Within PET-MAD-S 1.6 (machine-learned potential), KNaLi2Se2 (space group P4mm) is found to have a G_VRH of 13.04 GPa, a Young's modulus (Voigt–Reuss–Hill average) of 33.45 GPa, an elastic modulus C11 of 55.18 GPa, an elastic modulus C12 of 8.30 GPa, an elastic modulus C13 of 19.80 GPa and an elastic modulus C33 of 29.64 GPa.

TiTaMoAl (space group F-43m) was studied in LDA, where its G_VRH equals 51.82 GPa, its Young's modulus (Voigt–Reuss–Hill average) equals 142.6 GPa, its elastic modulus C11 equals 229.5 GPa, its elastic modulus C12 equals 173.3 GPa, its elastic modulus C44 equals 78.01 GPa and its Poisson's ratio (Hill) equals 0.376.

TiWN (space group Imma) was studied in PET-MAD-S 1.6 (machine-learned potential), where its G_VRH equals 96.77 GPa, its Young's modulus (Voigt–Reuss–Hill average) equals 257.7 GPa, its Poisson's ratio (Hill) equals 0.332, its polycrystalline P-wave velocity equals 5.829 km/s, its aggregate shear-wave velocity V_S equals 2.926 km/s and its Debye temperature (elastic) equals 426.4 K.

Within PET-OMAD-S (machine-learned potential), rocksalt magnesium sulfide (space group Fm-3m) is found to have a G_VRH of 54.18 GPa, a Young's modulus (Voigt–Reuss–Hill average) of 129.7 GPa, a ΔE (vs. P42/mnm phase) of -100.9 meV atom⁻¹, a Poisson's ratio (Hill) of 0.197, a polycrystalline P-wave velocity of 7.296 km/s and an aggregate shear-wave velocity V_S of 4.482 km/s.